Simulation summary

LaOSe (space group P21/c, monoclinic) by r2SCAN+rVV10 -> volume 21.7 Å³ per atom
V5F12 (space group C2, monoclinic) by r2SCAN+U -> density 3.91 g/cm³
cubic perovskite AgNiF3 (space group Pm-3m) by r2SCAN+U -> calculated least direct gap 2.70 eV
KTlBr2 (space group Amm2) by r2SCAN+rVV10 -> bulk modulus 20 GPa